HSE06 on r2SCAN geometries gives a Zn atom (bonded to 3 O; 2.95 Å from the defect) at an O vacancy holding one H (charge -1; as H on metal; the missing O was bonded to 3 In; nearest metals In at 2.0 Å, In at 2.6 Å, In at 2.9 Å, Zn at 3.1 Å and In at 3.6 Å) in low-density amorphous structure of InGaZnO4 at 4.75 grams per cubic centimetre (remark: such values missed their lab check; a learned potential made the glass; metals trap two of the electrons, and in HSE06 such forms are almost never as stable as charge +1) a quadrupole coupling C_Q of ⁶⁷Zn of 52.4 MHz.

HSE06 on r2SCAN geometries gives a Zn atom (bonded to 4 O; 3.13 Å from the defect) at interstitial H (charge -1; as a hydroxyl; nearest metals In at 2.5 Å, Zn at 2.7 Å, Zn at 2.7 Å, Zn at 2.7 Å and Zn at 2.7 Å) in non-crystalline In–Ga–Zn oxide with [In]:[Ga]:[Zn] = 1:1:4 (remark: such values missed their lab check; a learned potential made the glass; metals trap two of the electrons, and in HSE06 such forms are almost never as stable as charge +1; includes a lasting rearrangement of the glass) a quadrupole coupling C_Q of ⁶⁷Zn of 36.0 MHz.

HSE06 on r2SCAN geometries gives a Zn atom (bonded to 4 O at 1.89 to 2.03 Å) in amorphous Ga-Zn-O with Ga:Zn = 1:5 (pristine, quenched model 1) (remark: such values missed their lab check; a learned potential made the glass) a quadrupole coupling C_Q of ⁶⁷Zn of -6.3 MHz.

r2SCAN gives a Zn atom (bonded to 3 O and 1 H; to 4 O without the defect; 2.15 Å from the defect) at an O vacancy holding two H (charge +2; as one H on metal and a hydroxyl; the missing O was bonded to 1 In, 1 Ga and 2 Zn; nearest metals Ga at 1.9 Å, Zn at 2.0 Å, Zn at 2.2 Å, In at 3.1 Å and Ga at 3.5 Å) in non-crystalline In–Ga–Zn oxide with [In]:[Ga]:[Zn] = 1:3:6 (remark: such values missed their lab check; a learned potential made the glass) a quadrupole coupling C_Q of ⁶⁷Zn of 45.1 MHz and a field-gradient asymmetry η of 0.11.

LAK on r2SCAN geometries predicts that a Zn atom (bonded to 4 O; 3.59 Å from the defect) at an O vacancy (charge +2; the missing O was bonded to 3 Ga; nearest metals Ga at 2.3 Å, Ga at 2.3 Å, Ga at 2.6 Å, Ga at 2.8 Å and Ga at 3.5 Å) in amorphous Ga-Zn oxide (Ga:Zn = 5:1) (remark: such values missed their lab check; a learned potential made the glass; the sign means little, as η is near 1) has a quadrupole coupling C_Q of ⁶⁷Zn of 37.0 MHz.

r2SCAN with semicore states predicts that a Zn atom (bonded to 4 O at 1.92 to 2.05 Å) in amorphous In-Zn oxide (In:Zn = 1:3) (defect-free, quenched sample 3) (remark: such values missed their lab check; a learned potential made the glass) has a quadrupole coupling C_Q of ⁶⁷Zn of 27.7 MHz.

LAK on r2SCAN geometries predicts that a Zn atom (bonded to 4 O at 1.97 to 2.01 Å) in non-crystalline In–Ga–Zn oxide with [In]:[Ga]:[Zn] = 2:1:1 (pristine, quenched model 5) (remark: such values missed their lab check; a learned potential made the glass) has a quadrupole coupling C_Q of ⁶⁷Zn of -9.9 MHz.

LAK on r2SCAN geometries gives a Zn atom (bonded to 4 O; to 5 O without the defect; 2.18 Å from the defect) at an O vacancy holding one H (charge -1; as H on metal; the missing O was bonded to 1 In, 1 Ga and 2 Zn; nearest metals In at 1.7 Å, In at 2.1 Å, Zn at 2.2 Å, Ga at 2.7 Å and Zn at 3.2 Å) in non-crystalline In–Ga–Zn oxide with [In]:[Ga]:[Zn] = 1:1:2 (remark: such values missed their lab check; a learned potential made the glass; metals trap two of the electrons, and in HSE06 such forms are almost never as stable as charge +1; includes a lasting rearrangement of the glass) a quadrupole coupling C_Q of ⁶⁷Zn of 43.6 MHz.

r2SCAN gives a Zn atom (bonded to 4 O; 2.24 Å from the defect) at an O vacancy holding one H (charge -1; as H on metal; the missing O was bonded to 1 In and 3 Zn; nearest metals Zn at 1.6 Å, Zn at 1.8 Å, In at 2.0 Å, Zn at 2.2 Å and Zn at 3.1 Å) in non-crystalline In–Ga–Zn oxide with [In]:[Ga]:[Zn] = 5:1:6 (remark: such values missed their lab check; a learned potential made the glass; it may ionize in a larger cell; metals trap two of the electrons, and in HSE06 such forms are almost never as stable as charge +1) a quadrupole coupling C_Q of ⁶⁷Zn of -28.3 MHz and a field-gradient asymmetry η of 0.62.

HSE06 on r2SCAN geometries gives a Zn atom (bonded to 5 O; to 4 O without the defect; 2.02 Å from the defect) at an O vacancy (charge +2; the missing O was bonded to 2 In and 1 Zn; nearest metals Zn at 2.0 Å, In at 2.4 Å, In at 2.6 Å, In at 3.1 Å and Zn at 3.1 Å) in non-crystalline In–Ga–Zn oxide with [In]:[Ga]:[Zn] = 4:2:3 (remark: such values missed their lab check; a learned potential made the glass) a quadrupole coupling C_Q of ⁶⁷Zn of 23.7 MHz.

LAK on r2SCAN geometries predicts that a Zn atom (bonded to 5 O; 3.08 Å from the defect) at an O vacancy (charge +2; the missing O was bonded to 1 In and 2 Zn; nearest metals Zn at 2.2 Å, Zn at 2.3 Å, In at 2.4 Å, Zn at 3.1 Å and In at 3.1 Å) in non-crystalline In–Ga–Zn oxide with [In]:[Ga]:[Zn] = 2:1:3 (remark: such values missed their lab check; a learned potential made the glass; the sign means little, as η is near 1) has a quadrupole coupling C_Q of ⁶⁷Zn of -20.2 MHz.

r2SCAN gives a Zn atom (bonded to 4 O; 3.40 Å from the defect) at an O vacancy holding two H (charge +2; as one H on metal and a hydroxyl; the missing O was bonded to 4 In; nearest metals In at 1.9 Å, In at 2.2 Å, In at 2.3 Å, In at 2.3 Å and Zn at 3.5 Å) in amorphous In-Zn-O with In:Zn = 1:1 (remark: such values missed their lab check; a learned potential made the glass) a quadrupole coupling C_Q of ⁶⁷Zn of 22.3 MHz and a field-gradient asymmetry η of 0.21.

LAK on r2SCAN geometries gives a Zn atom (bonded to 4 O; 3.77 Å from the defect) at interstitial H (charge +1; as a hydroxyl; nearest metals Zn at 2.5 Å, Zn at 2.7 Å, Zn at 2.8 Å, Ga at 2.8 Å and Ga at 3.1 Å) in amorphous Ga-Zn-O with Ga:Zn = 1:2 (remark: such values missed their lab check; a learned potential made the glass; includes a lasting rearrangement of the glass) a quadrupole coupling C_Q of ⁶⁷Zn of 18.9 MHz.